First-principles data

Q: What does r2SCAN+rVV10 give for the cubic Li$_3$Sb(111)/antifluorite K$_2$S(111) interface?
A: The interfacial work of separation is 0.467 J/m2, the shortest interatomic distance across the interface is 2.40 angstrom and the interfacial dipole shift is 1.90 eV.